Crystal  Space group  Case  Theory  Computed band gap [eV]
CuZnBi  No. 216  (110)-oriented surface, 8.7 Å thin film  r2SCAN+SOC  0.00
Ni₂InGa₂  -  film, in (101̄0) orientation,, slab thickness of about 11 Å, indexed in the ordered cell, Ga atoms nearest the surface replaced with Pb  HSE  0.00